Relaxed structures from a DFT study of these cases:
- an O vacancy with added H near the interface of orthorhombic Hf0.5Zr0.5O2(100) on amorphous SiO2
- an O vacancy near the interface of orthorhombic Hf0.5Zr0.5O2(100) on amorphous SiO2

They can include metastable forms and reference structures, such as a clean host or a free molecule. Learned potentials proposed many of the starting structures, and made any amorphous part.

A periodic cell (HHf25O173Si37Zr25, net moment 1 μB), relaxed in r2SCAN:
261
Lattice="11.3069 0 0 0.0483 11.343 0 0 0 25.8547" pbc="T T T"
O 9.689 8.008 0.023
O 11.219 10.268 0.029
O 6.748 1.081 0.099
O 2.877 6.018 0.105
O 9.322 1.892 0.247
O 4.944 7.656 0.214
O 0.363 6.808 0.284
O 7.271 8.851 0.26
O 4.884 4.134 0.371
O 2.48 10.95 0.371
Zr 2.423 1.869 0.94
Zr 9.115 4.142 0.947
Hf 1.102 5.005 0.953
Hf 3.575 9.322 1.065
Zr 11.303 8.613 1.208
Hf 5.917 2.796 1.333
Zr 4.64 5.849 1.284
Zr 6.842 10.723 1.25
Hf 10.469 0.626 1.427
Hf 8.23 7.414 1.416
O 4.258 1.611 1.744
O 8.803 10.759 1.719
O 10.923 3.709 1.812
O 6.59 6.213 1.847
O 1.881 8.461 1.86
O 0.944 1.108 2.447
O 7.686 3.339 2.408
O 2.029 3.428 2.417
O 5.322 10.101 2.374
O 3.177 5.602 2.627
O 8.893 5.627 2.583
O 9.913 7.944 2.57
O 6.489 1.043 2.711
O 4.17 7.929 2.655
O 11.038 10.258 2.683
O 0.69 6.156 2.913
O 5.279 4.058 2.971
O 7.489 8.693 2.967
O 3.017 10.737 3.021
O 9.788 1.642 3.088
Zr 4.602 0.532 3.611
Zr 0.262 2.873 3.616
Zr 2.429 7.354 3.626
Zr 7.056 5.138 3.652
Zr 9.275 9.718 3.734
Hf 7.95 1.833 4.014
Hf 3.428 4.102 4.01
Hf 10.307 6.322 4.026
Hf 5.655 8.613 3.963
Hf 1.262 10.907 3.985
O 3.488 2.01 4.426
O 10.335 4.258 4.505
O 5.825 6.553 4.459
O 1.241 8.816 4.483
O 8.087 11.123 4.507
O 0.506 1.308 5.035
O 7.296 3.577 5.048
O 5.066 10.363 5.017
O 2.756 5.835 5.108
O 9.571 8.117 5.063
O 1.68 3.581 5.224
O 8.474 5.849 5.224
O 6.181 1.322 5.31
O 3.946 8.104 5.259
O 10.721 10.409 5.277
O 9.167 2.031 5.749
O 4.686 4.276 5.697
O 0.19 6.545 5.714
O 6.962 8.834 5.671
O 2.471 11.105 5.713
Zr 2.305 1.83 6.296
Zr 9.109 4.1 6.31
Zr 4.569 6.368 6.293
Zr 0.078 8.66 6.288
Zr 6.85 10.921 6.294
Hf 10.373 0.66 6.633
Hf 8.121 7.451 6.601
Hf 3.647 9.703 6.619
Hf 5.856 2.9 6.661
Hf 1.365 5.156 6.67
O 4.143 1.755 7.145
O 6.426 6.256 7.108
O 1.934 8.557 7.115
O 10.946 3.999 7.168
O 8.688 10.848 7.156
O 0.837 1.167 7.634
O 9.896 7.979 7.647
O 5.404 10.255 7.65
O 7.62 3.461 7.721
O 3.14 5.693 7.694
O 11.05 10.252 7.847
O 1.991 3.431 7.939
O 8.772 5.718 7.857
O 4.282 8.007 7.876
O 6.525 1.192 7.962
O 7.514 8.587 8.332
O 9.755 1.777 8.422
O 5.227 3.984 8.42
O 0.748 6.284 8.354
O 3.051 10.825 8.367
Zr 6.928 5.245 8.926
Zr 2.507 7.457 8.892
Zr 9.219 9.77 8.897
Zr 4.723 0.673 8.97
Zr 0.187 2.91 8.987
Hf 10.204 6.448 9.191
Hf 1.226 10.88 9.203
Hf 5.702 8.74 9.299
Hf 7.923 1.949 9.35
Hf 3.416 4.034 9.39
O 1.195 8.79 9.643
O 5.7 6.645 9.702
O 10.281 4.38 9.83
O 3.486 1.986 9.902
O 8.229 11.292 9.928
O 0.556 1.256 10.19
O 9.604 8.181 10.244
O 2.736 5.866 10.287
O 5.164 10.492 10.259
O 7.294 3.73 10.43
O 8.406 6.006 10.431
O 10.695 10.41 10.387
O 6.17 1.493 10.638
O 1.56 3.625 10.641
O 3.897 8.243 10.573
O 11.31 6.577 11.03
O 7.025 8.969 10.964
O 4.671 4.34 11.07
O 2.254 10.801 11.124
O 9.163 2.233 11.155
Zr 0.153 8.7 11.447
Zr 9.04 4.302 11.509
Zr 4.462 6.446 11.475
Zr 2.18 1.609 11.615
Hf 10.07 0.479 11.697
Zr 6.764 10.994 11.673
Hf 1.249 5.327 11.871
Hf 8.239 7.586 11.852
Hf 5.89 3.068 12.112
O 6.4 6.405 12.187
O 1.834 8.225 12.319
Hf 3.339 9.551 12.32
O 10.878 4.048 12.559
O 8.505 11.153 12.569
O 0.205 1.526 12.805
O 3.02 5.839 12.886
O 9.904 8.205 12.895
O 11.008 10.354 12.981
O 3.448 0.94 13.075
O 6.084 1.281 13.147
O 8.791 5.829 13.051
O 5.193 10.378 13.095
O 4.623 7.761 13.235
O 7.45 3.82 13.264
O 1.91 3.32 13.395
Si 0.298 2.964 13.484
O 4.577 3.472 13.643
Si 6.118 7.27 13.6
O 7.31 8.311 13.567
Si 4.816 0.484 13.797
O 0.808 5.884 13.829
Si 10.334 9.301 14.02
Si 7.8 5.166 14.17
O 2.676 9.893 14.207
Si 3.216 3.577 14.449
Si 2.286 6.179 14.366
O 6.496 6.053 14.656
O 0.268 8.751 14.891
O 11.055 2.842 15.001
O 9.184 9.628 15.124
O 2.921 4.955 15.243
Si 1.845 8.981 15.217
O 2.501 7.493 15.274
O 4.831 0.631 15.436
O 3.003 2.444 15.602
O 8.642 4.943 15.559
O 0.206 0.379 16.031
Si 10.607 1.67 15.97
O 9.026 1.312 16.065
Si 4.258 1.815 16.391
O 9.403 7.357 16.485
O 5.356 3.028 16.59
Si 9.152 8.96 16.606
Si 9.417 5.768 16.73
O 1.728 9.679 16.722
O 10.919 5.135 16.861
Si 0.449 10.543 17.185
H 1.444 3.432 17.269
O 7.734 9.197 17.408
O 10.381 9.688 17.41
O 10.43 2.546 17.509
Si 8.785 1.892 17.569
O 7.744 3.05 17.661
Si 0.173 3.935 17.766
O 3.801 1.389 17.9
Si 6.202 3.524 17.867
O 6.268 5.113 18.168
O 8.835 5.446 18.213
O 0.581 0.113 18.525
O 8.651 0.753 18.642
Si 7.088 8.871 18.883
O 5.676 2.699 19.148
Si 7.494 5.766 19.058
O 7.497 7.357 19.245
O 5.476 8.892 19.169
O 0.198 4.223 19.345
Si 4.358 1.782 19.385
O 1.042 6.729 19.604
O 0.929 9.362 19.82
O 7.711 9.978 19.897
Si 0.384 10.852 20.017
O 4.803 0.444 20.144
Si 8.653 11.271 20.051
Si 0.907 5.288 20.349
O 3.152 8.169 20.329
O 3.37 2.575 20.398
Si 1.548 8.033 20.441
O 10.134 10.804 20.406
O 7.487 5.04 20.496
Si 4.697 8.55 20.574
O 2.404 4.885 20.754
O 1.073 0.379 21.133
O 4.96 4.523 21.104
O 8.094 0.964 21.152
Si 3.505 3.896 21.37
O 5.418 7.335 21.354
O 4.813 9.751 21.648
Si 4.702 0.004 21.708
Si 6.469 4.574 21.679
O 0.065 5.444 21.714
O 0.916 7.906 21.93
O 6.917 3.108 22.155
O 3.335 0.467 22.375
Si 7.245 1.557 22.38
O 5.912 0.667 22.543
Si 1.753 0.646 22.571
Si 0.391 6.624 22.802
O 6.462 5.623 22.917
Si 5.524 6.954 22.933
O 3.35 3.715 22.977
O 1.416 2.135 23.108
O 4.084 6.719 23.603
O 8.141 1.464 23.725
O 10.37 6.811 23.685
O 1.288 10.917 23.675
O 1.619 6.29 23.773
O 6.242 8.155 23.768
Si 2.505 2.883 24.11
Si 2.825 6.983 24.634
O 3.322 1.774 24.931
O 2.674 8.509 25.135
Si 7.948 1.929 25.246
Si 10.19 6.471 25.281
Si 5.9 8.672 25.253
Si 1.169 11.102 25.267
O 1.857 3.615 25.452
O 10.689 4.828 25.516
O 7.453 3.428 25.611
O 5.224 10.105 25.592
O 0.608 1.232 25.762
O 8.64 5.921 25.818

A periodic cell (HHf25O173Si37Zr25, charge -1), relaxed in r2SCAN:
261
Lattice="11.3069 0 0 0.0483 11.343 0 0 0 25.8547" pbc="T T T"
O 9.68 8.001 -0.001
O 11.183 10.284 0.03
O 6.729 1.079 0.139
O 2.865 6.013 0.158
O 4.937 7.659 0.222
O 7.255 8.842 0.245
O 9.297 1.893 0.273
O 0.331 6.782 0.316
O 4.859 4.113 0.405
O 2.445 10.926 0.359
Zr 2.426 1.856 0.928
Zr 9.108 4.13 0.941
Hf 1.085 4.97 0.918
Hf 3.549 9.296 1.036
Zr 11.291 8.616 1.179
Zr 4.64 5.846 1.284
Zr 6.829 10.705 1.25
Hf 10.461 0.623 1.426
Hf 5.913 2.783 1.355
Hf 8.229 7.406 1.393
O 8.794 10.744 1.726
O 4.253 1.593 1.761
O 10.914 3.688 1.816
O 6.595 6.194 1.843
O 1.858 8.451 1.872
O 7.693 3.328 2.428
O 2.03 3.427 2.423
O 5.324 10.095 2.392
O 0.938 1.099 2.453
O 8.897 5.618 2.578
O 4.159 7.931 2.648
O 9.915 7.933 2.552
O 6.486 1.033 2.731
O 3.226 5.598 2.672
O 11.035 10.246 2.679
O 0.707 6.128 2.933
O 5.293 4.024 3.006
O 7.486 8.673 2.962
O 3.01 10.73 3.025
O 9.786 1.625 3.103
Zr 4.597 0.517 3.609
Zr 0.268 2.863 3.609
Zr 7.061 5.124 3.648
Zr 2.424 7.338 3.616
Zr 9.27 9.704 3.718
Hf 7.949 1.824 4.016
Hf 3.432 4.088 4.021
Hf 10.313 6.307 4.01
Hf 5.649 8.602 3.953
Hf 1.256 10.895 3.976
O 3.489 1.994 4.444
O 10.333 4.245 4.507
O 5.82 6.54 4.456
O 1.24 8.803 4.491
O 8.088 11.108 4.512
O 0.507 1.295 5.029
O 5.066 10.348 5.023
O 7.297 3.567 5.061
O 2.752 5.825 5.128
O 9.573 8.101 5.051
O 1.681 3.566 5.233
O 8.475 5.837 5.217
O 6.181 1.307 5.326
O 3.943 8.094 5.254
O 10.715 10.394 5.268
O 4.685 4.261 5.713
O 0.185 6.527 5.717
O 6.964 8.818 5.666
O 2.472 11.091 5.713
O 9.166 2.022 5.756
Zr 2.308 1.811 6.29
Zr 9.112 4.093 6.303
Zr 4.575 6.359 6.286
Zr 0.077 8.642 6.274
Zr 6.855 10.902 6.287
Hf 10.37 0.643 6.613
Hf 8.125 7.435 6.59
Hf 3.653 9.69 6.611
Hf 5.864 2.89 6.664
Hf 1.368 5.145 6.668
O 6.435 6.233 7.099
O 1.931 8.563 7.124
O 4.139 1.747 7.178
O 10.953 3.982 7.166
O 8.686 10.839 7.161
O 0.831 1.139 7.603
O 9.895 7.963 7.641
O 7.63 3.445 7.724
O 3.152 5.667 7.701
O 5.406 10.246 7.652
O 8.785 5.7 7.85
O 11.042 10.23 7.829
O 4.283 7.992 7.857
O 6.534 1.172 7.971
O 1.992 3.406 7.955
O 0.753 6.276 8.348
O 7.515 8.57 8.318
O 9.771 1.764 8.425
O 5.239 3.955 8.424
O 3.065 10.825 8.375
Zr 6.943 5.235 8.927
Zr 2.51 7.447 8.892
Zr 9.219 9.752 8.891
Zr 4.751 0.662 8.971
Zr 0.18 2.897 8.971
Hf 10.213 6.437 9.194
Hf 1.223 10.841 9.157
Hf 5.703 8.719 9.29
Hf 7.934 1.947 9.357
Hf 3.427 4.052 9.371
O 1.202 8.781 9.648
O 5.69 6.624 9.674
O 10.32 4.371 9.838
O 8.271 11.29 9.946
O 3.527 1.979 10
O 0.635 1.229 10.122
O 9.611 8.172 10.236
O 5.164 10.48 10.246
O 2.717 5.839 10.266
O 7.309 3.723 10.422
O 8.416 5.995 10.413
O 10.71 10.402 10.365
O 3.893 8.225 10.538
O 6.188 1.479 10.62
O 1.617 3.553 10.677
O 7.031 8.966 10.93
O 4.674 4.325 11.045
O 11.304 6.559 11.04
O 9.166 2.222 11.15
O 2.252 10.848 11.134
Zr 9.047 4.3 11.527
Zr 4.44 6.426 11.461
Zr 0.14 8.688 11.464
Zr 2.179 1.566 11.558
Hf 10.021 0.436 11.681
Zr 6.757 10.979 11.672
Hf 1.215 5.273 11.893
Hf 8.242 7.583 11.851
Hf 5.912 3.069 12.124
O 6.38 6.421 12.145
O 1.842 8.234 12.283
Hf 3.353 9.53 12.341
O 0.282 1.498 12.618
O 10.863 3.991 12.562
O 8.484 11.119 12.578
O 3.001 5.815 12.852
O 9.887 8.226 12.894
O 11.003 10.353 12.944
O 3.487 0.967 12.986
O 8.772 5.838 13.013
O 6.098 1.28 13.126
O 5.197 10.385 13.077
O 7.45 3.842 13.243
O 4.606 7.774 13.187
O 1.872 3.25 13.382
Si 0.246 2.857 13.49
O 7.287 8.323 13.532
O 4.524 3.44 13.552
Si 6.101 7.274 13.57
Si 4.827 0.492 13.79
O 0.801 5.859 13.807
Si 10.342 9.324 14.034
Si 7.806 5.187 14.18
O 2.705 9.867 14.192
Si 3.191 3.512 14.434
Si 2.281 6.126 14.358
O 6.462 6.051 14.606
O 0.311 8.732 14.812
O 10.874 2.576 14.877
O 9.21 9.699 15.118
O 2.927 4.903 15.202
O 2.542 7.456 15.207
Si 1.871 8.937 15.211
O 4.833 0.606 15.409
O 3.027 2.364 15.544
O 8.66 5.027 15.523
O 0.468 0.312 15.977
Si 11.12 1.768 16.292
Si 4.281 1.802 16.394
O 9.444 7.43 16.36
O 5.353 3.025 16.534
Si 9.186 9.015 16.615
Si 9.458 5.847 16.707
O 1.782 9.535 16.726
O 10.916 5.199 16.91
O 9.717 1.433 16.981
O 0.7 2.786 17.181
Si 0.555 10.517 17.154
O 7.761 9.195 17.41
O 10.458 9.697 17.374
O 7.773 3.172 17.563
Si 6.251 3.536 17.799
O 3.822 1.373 17.889
Si 10.958 3.855 17.94
O 6.19 5.147 18.092
Si 9.002 2.308 18.239
O 8.761 5.679 18.156
O 0.854 11.333 18.523
O 8.03 0.882 18.618
Si 7.055 8.937 18.883
Si 7.392 5.828 18.973
O 5.643 2.784 19.101
O 5.434 9.084 19.176
O 0.483 4.357 19.271
O 7.263 7.393 19.258
Si 4.359 1.851 19.36
H 9.187 2.536 19.722
O 1.231 6.897 19.676
Si 8.387 0.064 19.926
O 7.777 9.919 19.927
Si 0.263 10.945 19.98
O 0.533 9.37 20.09
O 10.021 11.22 20.115
O 4.8 0.544 20.178
Si 1.056 5.406 20.305
O 3.346 2.638 20.373
O 7.477 5.088 20.409
O 3.066 8.71 20.391
Si 1.529 8.221 20.556
Si 4.67 8.794 20.596
O 2.523 5.033 20.864
O 0.948 0.442 21.139
O 5.024 4.471 21.161
O 7.905 0.801 21.278
O 5.181 7.442 21.34
Si 3.54 3.92 21.376
Si 6.548 4.627 21.642
O 0.131 5.526 21.648
Si 4.692 0.153 21.747
O 5.019 9.916 21.722
O 1.089 7.926 22.098
O 7.12 3.232 22.2
O 3.242 0.429 22.347
Si 7.202 1.641 22.409
Si 1.672 0.657 22.54
O 5.725 1.015 22.642
O 6.492 5.754 22.819
Si 0.447 6.609 22.808
Si 5.46 7.005 22.873
O 3.37 3.676 22.988
O 1.382 2.135 23.145
O 4.084 6.672 23.65
O 10.403 6.787 23.68
O 6.173 8.197 23.742
O 1.222 10.928 23.668
O 8.098 1.458 23.761
O 1.599 6.185 23.856
Si 2.51 2.86 24.095
Si 2.813 6.934 24.646
O 3.311 1.749 24.945
O 2.647 8.466 25.151
Si 5.878 8.675 25.236
Si 1.135 11.112 25.25
Si 7.922 1.926 25.264
Si 10.187 6.454 25.26
O 1.871 3.595 25.459
O 10.678 4.8 25.51
O 7.427 3.424 25.648
O 5.205 10.104 25.612
O 0.59 1.238 25.78
O 8.639 5.91 25.811

A periodic cell (HHf25O173Si37Zr25, net moment 1 μB), relaxed in r2SCAN:
261
Lattice="11.3069 0 0 0.0483 11.343 0 0 0 25.8547" pbc="T T T"
O 11.18 10.269 0.021
O 6.729 1.054 0.146
O 2.881 5.999 0.165
O 4.948 7.646 0.23
O 7.267 8.835 0.248
O 9.304 1.858 0.257
O 0.351 6.772 0.299
O 4.888 4.112 0.39
O 2.441 10.906 0.355
Zr 9.114 4.104 0.93
Zr 2.417 1.835 0.956
Hf 1.095 4.972 0.96
Hf 3.55 9.283 1.044
Zr 11.291 8.599 1.172
Hf 5.913 2.766 1.345
Zr 4.646 5.828 1.298
Zr 6.83 10.687 1.272
Hf 10.46 0.604 1.433
Hf 8.234 7.385 1.381
O 8.795 10.73 1.735
O 4.252 1.588 1.773
O 10.914 3.67 1.821
O 6.601 6.186 1.843
O 1.857 8.434 1.869
O 7.685 3.311 2.414
O 5.315 10.076 2.402
O 0.932 1.081 2.462
O 2.023 3.4 2.451
O 9.91 7.918 2.542
O 8.899 5.597 2.571
O 6.481 1.015 2.739
O 3.197 5.575 2.659
O 4.156 7.907 2.653
O 11.036 10.226 2.679
O 0.695 6.114 2.927
O 5.284 4.027 2.992
O 7.483 8.661 2.957
O 3.005 10.721 3.023
O 9.779 1.61 3.104
Zr 4.592 0.501 3.618
Zr 0.257 2.846 3.62
Zr 7.06 5.109 3.642
Zr 2.421 7.324 3.618
Zr 9.265 9.689 3.715
Hf 7.943 1.807 4.017
Hf 3.426 4.072 4.021
Hf 10.301 6.294 4.009
Hf 5.648 8.584 3.956
Hf 1.251 10.878 3.981
O 3.491 1.981 4.457
O 10.327 4.234 4.512
O 5.816 6.522 4.456
O 1.237 8.787 4.492
O 8.085 11.092 4.519
O 0.501 1.277 5.037
O 9.567 8.085 5.048
O 5.06 10.332 5.031
O 7.291 3.551 5.055
O 2.748 5.809 5.123
O 1.675 3.55 5.239
O 8.466 5.824 5.215
O 6.178 1.291 5.338
O 3.938 8.078 5.258
O 10.708 10.378 5.272
O 4.681 4.247 5.717
O 0.18 6.515 5.714
O 6.958 8.805 5.67
O 2.468 11.076 5.718
O 9.161 2.009 5.758
Zr 2.302 1.796 6.294
Zr 9.101 4.078 6.301
Zr 4.57 6.343 6.285
Zr 0.07 8.626 6.273
Zr 6.847 10.884 6.292
Hf 10.362 0.629 6.616
Hf 8.119 7.421 6.59
Hf 3.647 9.675 6.615
Hf 5.853 2.874 6.668
Hf 1.359 5.131 6.663
O 6.428 6.225 7.104
O 1.923 8.55 7.125
O 4.131 1.734 7.19
O 10.943 3.97 7.168
O 8.675 10.832 7.172
O 0.82 1.128 7.614
O 9.885 7.954 7.643
O 7.617 3.432 7.725
O 3.141 5.654 7.7
O 5.398 10.233 7.667
O 8.778 5.687 7.847
O 11.032 10.217 7.835
O 4.276 7.978 7.865
O 6.519 1.159 7.993
O 1.984 3.393 7.952
O 0.744 6.265 8.347
O 7.506 8.561 8.326
O 9.755 1.754 8.429
O 5.23 3.951 8.429
O 3.054 10.813 8.38
Zr 6.936 5.223 8.922
Zr 2.498 7.435 8.887
Zr 9.208 9.744 8.895
Zr 4.734 0.642 8.98
Zr 0.166 2.888 8.965
Hf 10.203 6.43 9.188
Hf 1.208 10.835 9.158
Hf 5.695 8.71 9.295
Hf 7.923 1.933 9.363
Hf 3.416 4.043 9.36
O 5.686 6.613 9.685
O 1.199 8.775 9.653
O 10.304 4.365 9.835
O 3.51 1.972 9.997
O 8.268 11.282 9.971
O 0.603 1.219 10.138
O 9.6 8.164 10.242
O 2.713 5.828 10.268
O 5.139 10.464 10.274
O 7.291 3.711 10.427
O 8.403 5.989 10.41
O 10.702 10.389 10.376
O 3.882 8.209 10.544
O 6.176 1.463 10.655
O 1.588 3.549 10.655
O 7.02 8.962 10.943
O 11.3 6.555 11.033
O 4.652 4.303 11.063
O 2.249 10.852 11.13
O 9.159 2.218 11.155
Zr 2.159 1.571 11.541
Zr 9.035 4.292 11.511
Zr 4.446 6.411 11.46
Zr 0.135 8.678 11.462
Hf 10.006 0.431 11.684
Zr 6.742 10.971 11.701
Hf 8.238 7.577 11.846
Hf 1.216 5.271 11.878
Hf 5.895 3.055 12.134
O 6.383 6.402 12.161
O 1.835 8.24 12.293
Hf 3.361 9.523 12.298
O 10.844 4.001 12.564
O 8.47 11.133 12.607
O 0.255 1.5 12.658
O 2.996 5.817 12.849
O 9.884 8.213 12.905
O 3.47 1.015 12.975
O 8.774 5.833 13.008
O 10.985 10.352 12.961
O 5.163 10.403 13.103
O 6.082 1.284 13.175
O 4.611 7.767 13.185
O 1.869 3.296 13.312
O 7.441 3.83 13.25
Si 0.255 2.884 13.476
O 7.286 8.324 13.535
O 4.521 3.442 13.596
Si 6.104 7.271 13.575
Si 4.781 0.514 13.803
O 0.788 5.88 13.796
Si 10.342 9.308 14.039
Si 7.805 5.18 14.16
O 2.704 9.892 14.157
Si 2.27 6.145 14.339
Si 3.151 3.533 14.408
O 6.484 6.057 14.626
O 0.315 8.74 14.832
O 11.006 2.687 14.938
O 2.885 4.912 15.2
O 2.551 7.469 15.191
Si 1.89 8.953 15.172
O 9.225 9.646 15.164
O 4.719 0.661 15.43
O 2.845 2.377 15.504
O 8.686 4.984 15.496
O 0.393 0.325 16.036
Si 11.044 1.778 16.282
Si 4.083 1.835 16.386
O 9.512 7.369 16.43
O 5.086 3.124 16.538
O 9.526 1.509 16.717
Si 9.439 5.777 16.707
Si 9.251 8.958 16.652
O 1.832 9.565 16.689
O 10.872 5.076 16.981
Si 7.989 1.463 17.171
Si 0.604 10.498 17.171
O 0.499 2.647 17.402
O 7.538 3.015 17.4
O 10.509 9.675 17.413
O 7.843 9.168 17.48
Si 6.059 3.557 17.762
O 3.632 1.429 17.893
Si 11.185 3.957 18.136
O 6.147 5.134 18.122
O 8.694 5.562 18.113
O 0.962 11.286 18.539
O 7.841 0.681 18.58
H 9.989 3.545 18.873
Si 7.133 8.905 18.949
Si 7.379 5.782 18.989
O 5.534 2.755 19.061
O 0.967 4.512 19.179
O 5.527 9.129 19.237
O 7.296 7.348 19.283
Si 4.211 1.879 19.36
O 1.416 7.054 19.71
Si 8.418 0.029 19.934
O 10.011 0.065 19.939
O 7.924 9.847 20.009
Si 0.299 11.021 19.989
O 4.649 0.552 20.144
O 0.495 9.452 20.239
Si 1.322 5.559 20.326
O 3.274 2.716 20.408
O 7.516 5.036 20.407
O 3.106 8.927 20.481
Si 1.591 8.362 20.652
Si 4.724 8.888 20.651
O 2.757 5.208 20.959
O 0.933 0.549 21.151
O 7.939 0.905 21.187
O 5.144 4.313 21.237
O 5.166 7.499 21.363
Si 3.609 3.944 21.453
O 0.269 5.577 21.573
Si 4.679 0.221 21.733
Si 6.644 4.618 21.698
O 5.146 10.013 21.748
O 1.152 7.965 22.165
O 7.321 3.284 22.287
O 3.24 0.437 22.375
Si 7.254 1.682 22.399
O 5.725 1.169 22.521
Si 1.671 0.701 22.566
O 6.542 5.806 22.797
Si 0.503 6.612 22.812
Si 5.478 7.029 22.886
O 3.389 3.695 23.045
O 1.394 2.174 23.176
O 4.12 6.646 23.662
O 10.436 6.73 23.654
O 6.179 8.222 23.749
O 1.204 10.95 23.66
O 8.084 1.354 23.759
O 1.642 6.156 23.851
Si 2.525 2.87 24.147
Si 2.842 6.917 24.657
O 3.318 1.736 24.967
O 2.669 8.451 25.141
Si 7.926 1.881 25.258
Si 10.206 6.427 25.25
Si 5.883 8.673 25.253
Si 1.13 11.104 25.252
O 1.888 3.586 25.51
O 10.697 4.782 25.521
O 7.442 3.387 25.615
O 5.207 10.098 25.631
O 0.591 1.227 25.789
O 8.65 5.885 25.798
O 9.691 7.973 25.831
